Q: What does r2SCAN on HSE06 geometries give for an yttrium substitutional on germanium in quartz-type GeO<sub>2</sub> (charge state +2, total spin 3/2, approximate point group C1) (remark: a lower, rearranged state exists; a state with opposed spins is lower; the ground state is unsure)?
A: The spin population summed over all Ge atoms is -0.04 electrons, the spin population summed over all O atoms is 3.05 electrons and the spin population summed over all Y atoms is -0.02 electrons.

Q: What does HSE06 give for Ge on Y's site next to interstitial O in cubic Y2O3 (Ia-3) (charge 0, spin 1/2, on the Y site with 6 O at a mean 2.28 Å, about C1 symmetry) (remark: this charge is never the stable one)?
A: The spin population summed over all Ge atoms is 0.01 electrons, the spin population summed over all O atoms is 1.02 electrons and the spin population summed over all Y atoms is -0.03 electrons.

Task: estimate the DD-PBE0 on HSE06 geometries result for an iridium substitutional on silicon in zinc-blende Si<sub>0.5</sub>Ge<sub>0.5</sub> (chemically ordered alloy, defect charge 0, spin state S = 1/2, approximate point group C3v).
Answer: spin population summed over all Ge atoms 0.43 electrons, spin population summed over all Ir atoms 0.27 electrons and spin population summed over all Si atoms 0.30 electrons